Simulation summary

Within HISS, a Si dangling bond (backed by three C) with added NH2 near the interface of SiO2 on the polar faces of 4H-SiC (model 3) (d = 0.7 Å into 4H-SiC, interface 1: SiO2/Si-face 4H-SiC(0001)) (remark: one site in one model; shallow levels aren't counted; a lower structure may be missing; its depth differs with its charge) is found to have a charge state of lowest formation energy for EF from Ev to Ec of 4H-SiC of 0.00 e.